DFT results

We ran HISS on N substituting for C close to the interface of SiO$_{2}$ with the polar 4H-SiC surfaces (3.9 Å into the 4H-SiC from interface 1, the Si face, (0001), of 4H-SiC against SiO2, at a site bonded to 4 Si, Fermi level at the VBM of 4H-SiC, against N2 molecules and graphite) (remark: one site in one model; a charge may be bound only by the small cell; not checked against measurements) and found that its E$_{f}$ (q = 0) is 0.88 eV.

When a Ga atom (bonded to 4 O; 2.92 Å from the defect) at an O vacancy (charge +2; the missing O was bonded to 1 In and 2 Ga; nearest metals In at 2.2 Å, Ga at 2.4 Å, Ga at 2.8 Å, Ga at 2.9 Å and Zn at 3.0 Å) in amorphous In-Ga-Zn oxide (In:Ga:Zn = 1:3:2) is calculated with LAK on r2SCAN geometries (remark: such values missed their lab check; a learned potential made the glass; the sign means little, as η is near 1), the ⁷¹Ga quadrupole coupling constant (C_Q) is 19.4 MHz.

We ran r2SCAN+rVV10 on a single H atom adsorbed on Ag(110) (remark: this method missed its lab check on barriers) and found that its lowest hopping diffusion barrier is 0.134 eV.

We ran r2SCAN + one-dimensional multiphonon theory with HSE06 coupling on C on O's site next to P on Si's site in alpha-quartz SiO2 in P3221 (net spin 2 μB at charge +1 and 1 μB at charge 0) (remark: such values missed their lab check badly, and real capture can be far faster) and found that its direct NMP hole capture cross section, 300 K, charge state 0 is 2e-17 cm².

When N interstitial at the (114)[1$\bar{1}$0] symmetric tilt GB in C11b MoSi$_{2}$ (areal solute density 1/0.81 nm⁻²) is calculated with DFT (PBEsol) (remark: not checked against measurements; the fracture surfaces are metastable), the Rice-Wang ΔW$_{sep}$ per solute, no solute migration to a better surface site after cleavage (< 0 embrittling) is -1.76 eV.

We ran DFT (r2SCAN) on an O atom (bonded to 1 In and 4 Zn; 1.79 Å from the defect) at an O vacancy holding two H (charge +2; as one H on metal and a hydroxyl; the missing O was bonded to 2 In and 2 Zn; nearest metals Zn at 1.8 Å, In at 2.4 Å, In at 2.4 Å, Zn at 2.8 Å and Zn at 3.6 Å) in a-InZnO (In:Zn = 1:5) (remark: such values missed their lab check; a learned potential made the glass; the sign means little, as η is near 1) and found that its ¹⁷O quadrupolar coupling constant C_Q is -2.53 MHz and its electric field gradient asymmetry parameter is 0.94.

We ran DFT (r2SCAN) on Y on Hf's site next to a vacancy of O in monoclinic HfO2 in P21/c (on the O site with 3 Hf neighbours at a mean 2.08 Å, net spin 0 μB at charge +1 and 1 μB at charge 0, in a metastable form at charge 0) (remark: from an extrapolated curve; such barriers missed their lab check, and real ones can be far lower) and found that its classical electron-capture energy barrier from the crossing of the configuration-coordinate curves, initial charge +1 is 0.01 eV.

When a S–vacancy defect pair ($\mathrm{S_{As}}$–$\mathrm{Va_{As}}$) in CuAu-I ordered InGaAs$_{2}$ (In and Ga in alternate (001) planes (the real alloy is mostly random), charge 0, C1 symmetry, local vibrational mode: the only one) is calculated with DFT (r2SCAN) (remark: may lie within the host's longitudinal optical band), the harmonic frequency shift Δω for ³⁴S relative to ³²S at the defect's sulfur site is -5.0 cm-1.

We ran LAK with a full core hole on r2SCAN geometries on a hydroxyl's O at interstitial H (charge +1) in amorphous InGaZnO4 of low density (5.24 g/cm³) (remark: such values missed their lab check; a learned potential made the glass; some sites aren't minima in HSE06; some sites include a lasting rearrangement of the glass) and found that its shift of the O K-edge absorption onset relative to the same atom without the defect, mean over the 3 sites bonded to 1 In, 1 Ga and 1 Zn is 1.86 eV, its average defect-induced shift in the absorption onset of the O K edge, same atom with and without the defect, for the 3 absorbing sites bonded to 3 Zn is 1.97 eV, its shift of the intensity-weighted mean energy of the oxygen K-edge absorption from the same atom's defect-free value, averaged across 36 sites is 0.85 eV, its ΔE$_{centroid}$ (O K-edge XAS, same atom with defect minus without, min over 36 sites) is 0.48 eV and its ΔE$_{centroid}$ (O K-edge XAS, same atom with defect minus without, max over 36 sites) is 1.45 eV.

When the band of the rock of CH3 bonded to three Mo (mixed with the symmetric Mo-C stretch of CH3 bonded to three Mo; the lower in wavenumber of 2 such; one mode per cell) at the reacting site after the step NMe2* → NMe* + CH3* (earlier: NMe2 is adsorbed alone) on bare (110)-oriented Mo (slab model with a cell area of 1.1 nm²) is calculated with rev-vdW-DF2 (remark: not checked against measurements; the product may have lower forms), the integrated IR absorption intensity per cell, polarised along the surface normal is 0.0 km/mol.

We ran PBEsol ΔSCF on r2SCAN+rVV10 geometries on an Al atom (bonded to 2 C, and to N of the surface) of intact adsorbed AlEt3 on clean AlN(10$\bar{1}$0) (adsorbed at an areal density of 1.08/nm²) (remark: its lab check passed, but had no case like this; partly dissociated, with a bond stretched by over 18%; at best metastable, as a reacted form is lower) and found that its aluminum 2p3/2 core-electron binding energy shift (ΔCEBE) from the same level in the substrate is 0.59 eV.

We ran DFT (r2SCAN) on Be hopping between interstitial positions in CaF$_{2}$ in Fm$\bar{3}$m, #225 (path: the lowest for long-range travel, charge +2) (remark: a rival form or path lies close; not checked against measurements) and found that its minimum eigenvalue of ΔP$_{ij}$ = P$_{ij}$(saddle) − ⟨P$_{ij}$(ground state)⟩, averaged over orientations, P being the elastic dipole tensor (positive for expansion) is -3.9 eV, its middle eigenvalue of ΔP = P$_{saddle}$ − ⟨P$_{ground}$ state⟩, with ⟨ ⟩ the average over orientations (positive for lattice expansion) is 0.2 eV and its largest principal value of the saddle-point elastic dipole tensor relative to the orientationally averaged ground-state dipole tensor (positive for lattice expansion) is 3.8 eV.

We ran DFT (PBEsol) on ZnS in F$\bar{4}$3m, #216 (under (111)[11$\bar{2}$] shear, all other stress components relaxed) and found that its true shear stress at a shear strain of 1.4% is 0.35 GPa, its true shear stress at a shear strain of 3.5% is 0.86 GPa, its true shear stress at a shear strain of 7% is 1.62 GPa, its true shear stress at a shear strain of 10.5% is 2.28 GPa, its true shear stress at a shear strain of 14% is 2.84 GPa and its true shear stress at a shear strain of 17.5% is 3.31 GPa.

When Ag on C's site in C in Fd-3m (charge +2, spin 1/2, about C3v symmetry, nucleus: C with 4 C at 1.53 to 1.56 Å, 2.55 Å from the atom with the most spin, mean of 6 alike) is calculated with PBEsol on HSE06 geometries, the isotropic ¹³C hyperfine coupling constant is 4.36 MHz, the dipolar ¹³C hyperfine coupling constant T (A∥ = a$_{iso}$ + 2T) is 1.24 MHz and the net unpaired spin inside the atomic Voronoi polyhedron is 0.008 electrons.

When the reaction H(g) + H* → H2(g) (abstraction by a radical) at a surface Si atom at a step's edge on H-covered 4H-SiC(000-1) with bilayer steps (2.62 nm² cell) is calculated with RPBE//r2SCAN+rVV10 (remark: not checked against measurements), the reaction energy excluding product desorption (separated reactants to adsorbed products) is -0.88 eV and the product desorption energy is -0.01 eV.

We ran PBE0-D3(BJ)//ωB97X-D3(BJ) on the reactant-side complex (gas-phase protolysis, MoOF$_{4}$ + H$_{2}$O$_{2}$ → MoO(OOH)F$_{3}$ + HF) (S = 0) (remark: not checked against measurements) and found that its enthalpy minus the summed enthalpies of the isolated reactants, all at 298 K is -53.7 kJ mol⁻¹.

When a single Bi adatom at a close-packed step on the Nb(110) surface is calculated with transition-state theory on r2SCAN+rVV10 with PBEsol's prefactor (remark: this method missed its lab check on barriers; the slab's magnetism may be an artefact), the edge-diffusion jump rate per path along the base of the step at 25 °C is 7000 s⁻¹, the edge-diffusion jump rate per path along the base of the step at 100 °C is 330000 s⁻¹, the edge-diffusion jump rate per path along the base of the step at 250 °C is 2.7e+07 s⁻¹ and the edge-diffusion jump rate per path along the base of the step at 400 °C is 3.1e+08 s⁻¹.

When diffusion of Hf through the fcc Cu lattice is calculated with RPBE (remark: the same calculation in r2SCAN missed its lab check), the relative energy of substitutional Hf, referenced to the most stable Hf state there is 0.00 eV and the E(Hf_Cu + V_Cu pair) − E(most stable Hf state there) is 0.87 eV.

We ran LAK on r2SCAN geometries on a Ga atom (bonded to 4 O at 1.83 to 1.89 Å) in amorphous oxide with a metal composition of In:Ga:Zn = 3:2:1 (no defects, quench #6) (remark: such values missed their lab check; a learned potential made the glass) and found that its ⁷¹Ga quadrupole coupling constant (C_Q) is -17.9 MHz.

When Se on Si's site next to interstitial F in diamond cubic Si in Fd-3m (charge 0, spin 1/2, about Cs symmetry, nucleus: Si with 3 Si at 2.34 to 2.35 Å and 1 Se at 2.42 Å, with the most spin, mean of 2 alike) is calculated with r2SCAN on HSE06 geometries (remark: probably depends on the cell's size; sensitive to the k-mesh; the isotropic part lacks core polarization), the Fermi-contact hyperfine coupling a for silicon-29 is -11.1 MHz and the b(²⁹Si) (A∥ = a + 2b) is -6.94 MHz.

When a Ge dangling bond (backed by three Ge) with added Cl near the interface of GeO2 on Ge(001) (0.8 Å into the Ge from interface 1) is calculated with hybrid DFT (HSE06) (remark: one site in one model), the M$_{tot}$ (spin) for charge state 0 is 0.00 μB, the nearest-neighbor distance of the Cl atom, to Ge, charge state 0 is 2.170 angstrom and the IAO partial charge on Cl (charge state 0) is -0.25 e.

We ran PBEsol on HSE06 geometries on Au on the Zr site ($\mathrm{Au_{Zr}}$) in monoclinic ZrO$_{2}$ (charge 0, spin 1/2, about C1 symmetry, nucleus: O with 3 Zr at 2.08 to 2.18 Å and 1 O at 2.38 Å, 2.38 Å from the atom with the most spin) (remark: this charge is never the stable one) and found that its isotropic hyperfine parameter a for ¹⁷O is -24.7 MHz, its ¹⁷O anisotropic hfi parameter (A∥ − a)/2 is -35.9 MHz, its ¹⁷O C$_{Q}$ is -3.38 MHz and its net unpaired spin inside the atomic Voronoi polyhedron is 0.232 electrons.

When vacancy-mediated migration of Zr in RuTi in Pm$\bar{3}$m, #221 (starting from an Zr_Ru–V_Ru pair, whose minimum-energy arrangement puts Zr on the Ti sublattice) is calculated with PBEsol on r2SCAN geometries (remark: not checked against measurements; a structure wasn't relaxed in its final electronic state; may not be converged with the cell's size; the host rearranges differently round the pair and the lone vacancy), the binding energy of the solute–vacancy pair (positive values mean binding) is 0.47 eV.

We ran r2SCAN+rVV10//rev-vdW-DF2 on bond cleavage in CH$_{3}$CH(CH$_{3}$)OH* yielding CH$_{3}$CH(CH$_{2}$)OH* and H* on the (111) facet of Rh after preadsorption of 1.9 C5H4Et per nm² (periodic surface cell of 1.57 square nanometres) (remark: the same calculation in rev-vdW-DF2 missed its lab check on clean surfaces' barriers; the slab's lower magnetic state isn't used; it binds differently on the clean surface; the clean surface's cell may differ in width) and found that its transition-state destabilisation relative to the clean surface, both energies referenced to the gas (positive = less stable) is 0.35 eV.

We ran PBEsol on r2SCAN geometries on In on the N site ($\mathrm{In_{N}}$) in ZrN in Fm$\bar{3}$m, #225 (chemical-potential range limited by precipitation of the pure elements or by vacancies forming spontaneously, without other compounds as competing phases) (remark: not checked against measurements) and found that its solution energy of In under Zr-rich conditions, relative to bulk In is 6.87 eV and its solution energy of In under N-rich conditions, relative to bulk In is 9.84 eV.

We ran rev-vdW-DF2 on gaseous Ga2(C11H23NO3)2(Me)2 in the saturated vapor over solid Ga2(C11H23NO3)2(Me)2 (C11H23NO3 has SMILES COCCN(CC(C)(C)[O-])CC(C)(C)[O-]) (molecular crystal, P$\bar{1}$, Z = 1 per primitive cell, hypothetical packing taken from the Al analogue) (remark: this method missed its lab check on differences between like compounds; melting and decomposition are ignored; this method overstates metal-organics' vapor pressures, on average over tenfold; this functional's sublimation energies depend on the pseudopotentials) and found that its molar fraction at a saturation vapour pressure of 1 Torr is 0.21.

When a loss peak (mostly the antisymmetric N-H stretch of weakly hydrogen-bonded NH2 bonded to Si) in the infrared difference spectrum (after less before, reacting groups only, field normal to the surface, 20 cm-1 line width) of the step Ru(dmbd)(CO)3 → Ru(dmbd)(CO)2* + CO (dmbd = 2,3-dimethylbutadiene) on (0001) face of beta-Si$_{3}$N$_{4}$ carrying 6.0 NH$_{2}$ sites and 6.0 NH sites per nm² (slab model with a cell area of 1.5 nm²) is calculated with r2SCAN+rVV10 (remark: not checked against measurements; the product may have lower forms), the decrease in IR intensity per cell (single-line equivalent, matched by peak height) is 18 km/mol.

When Nb on the Cd site ($\mathrm{Nb_{Cd}}$) in Mg$_{3}$CdTe$_{4}$ in P$\bar{4}$3m, #215 (atomically ordered alloy) is calculated with DD-RSH-CAM, the emission bandwidth at 300 K for hole capture by a center of charge 0 is 0.31 eV.

We ran hybrid DFT (HSE06) on interstitial F in a non-crystalline In-Ga-Zn mixed oxide (In:Ga:Zn = 2:2:1 by moles of metal) (mean over 3 sites with 2 In around the defect's anion, Fermi level at the conduction band minimum, against ½F2) (remark: a learned potential made the glass; not checked against measurements) and found that its E$_{f}$ (q = -1) is -3.16 eV.

When the second intermediate in the aqueous cleavage of the Si-Ge bond of SiH3-GeH3 (a cluster model of SiGe) by F⁻ with NH4⁺ (3 further explicit waters, etchant at 1 mol/L, its parts already together, associative path; at this point: with the bond broken and a new group on the center) is calculated with ωB97M-V/SMD//B3LYP-D4, the Wiberg bond index of the Si–Ge bond to the leaving group is 0.07, the central Si atomic charge (IAO) is 1.01 e, the IAO charge on the leaving Ge is -0.32 e and the WBI of the newly formed Si–F bond is 0.54.

We ran r2SCAN+rVV10//rev-vdW-DF2 on H$_{2}$O adsorbed on Ru(10$\bar{1}$5) precovered with trimethylenemethane at 2.2 per nm² (1.35 nm² cell, tmm: trimethylenemethane) (remark: the same calculation in rev-vdW-DF2 missed its lab check on clean surfaces; the layer rearranges into a lower form than its reference; the search may have missed a lower arrangement of the layer) and found that its energy of adsorption (negative = exothermic) is -0.70 eV and its coverage-induced change in adsorption energy from the clean surface (positive if weaker) is 0.30 eV.

When a surface O atom (bonded to 3 Ga; level with the adsorbate-free surface's top heavy atom) beside reacted HCl (split into Cl (on Ga) and H (on O)) on bare β-Ga2O3(010) (coverage 0.73 per nm²) is calculated with PBEsol ΔSCF on r2SCAN+rVV10 geometries (remark: its lab check passed, but had no case like this; the surface is metastable, as it has a lower form; other products may be lower), the binding energy E$_{b}$ of the oxygen 1s level with respect to the vacuum level of the surface without adsorbates (calibrated to one measured line) is 536.63 eV and the oxygen 1s core-electron binding energy shift (ΔCEBE) from the same level in the substrate is 0.21 eV.